DFT results

## Cu₂Au₃V (P4/mmm, no. 123)
PBEsol results
remark: not the ground state; doubtful
ΔEf: -0.03 eV per atom

## AuCu₄Sc (F4̄3m, no. 216)
SevenNet-0 (machine-learned potential) results
ΔEf: -0.32 eV per atom

## Rh₄RuFeTi₆ (I4/mmm, no. 139)
LDA results
remark: doubtful: it includes the strain energy of another functional's geometry
ΔEf: -0.70 eV per atom

## AlCdSbTe (R3m, no. 160)
mBEEF results
ΔEf: -0.40 eV per atom

## TiCu2Al (P4/mmm)
HSE06 results
remark: doubtful: it includes the strain energy of another functional's geometry
ΔEf: -0.13 eV per atom

## Li2YBiTe4 (P2/m)
PBEsol results
ΔEf: -0.91 eV per atom

## Cd₂PbSSe₂ (P3m1, no. 156)
r2SCAN results
ΔEf: -0.68 eV per atom

## CdZn₂BeTe₄ (P4̄2m, no. 111)
PBEsol results
ΔEf: -0.36 eV per atom

## Sc2Co2Al (Immm)
HSE06 results
ΔEf: -0.24 eV per atom

## Zn₃AgLa₂ (P6̄m2, no. 187)
r2SCAN results
ΔEf: -0.35 eV per atom

## NaAuF2 (P21/m)
PET-MAD-S 1.6 (machine-learned potential) results
remark: doubtful
ΔEf: -1.81 eV per atom

## KHI2 (I4/mcm)
PBEsol+D3(BJ) results
ΔEf: -1.21 eV per atom

## Ga₃AuSc₄ (P4/mmm, no. 123)
HSE06 results
ΔEf: -0.69 eV per atom

## InB₃Sb₂As₂ (Amm2, no. 38)
r2SCAN results
ΔEf: 0.36 eV per atom

## PbBaSe₂ (R3̄m, no. 166)
r2SCAN results
ΔEf: -1.51 eV per atom

## Mg₅PbSe₆ (C2/m, no. 12)
HSE06 results
ΔEf: -1.23 eV per atom

## LaMg₂Ca (Fm3̄m, no. 225)
r2SCAN results
ΔEf: -0.12 eV per atom

## KSnAs (P3m1)
PBEsol results
ΔEf: -0.38 eV per atom

## V₃C (Cmcm, no. 63)
r2SCAN results
ΔEf: -0.43 eV per atom

## Cd₄SSe₂Te (P4̄m2, no. 115)
PET-OMAD-S (machine-learned potential) results
ΔEf: -0.52 eV per atom

## Cd₂AsBr (I4̄2d, no. 122)
r²SCAN+D3(BJ) results
remark: doubtful: it includes the strain energy of another functional's geometry
ΔEf: -0.51 eV per atom

## BeTe (P42/mnm)
HSE06 results
remark: doubtful: it includes the strain energy of another functional's geometry
ΔEf: -0.42 eV per atom

## PbCa₄TeSe₄ (I4/m, no. 87)
r²SCAN+rVV10 results
ΔEf: -1.91 eV per atom

## Be2Zn3CdSeS3Te2 (P1)
r²SCAN+SOC results
ΔEf: -0.76 eV per atom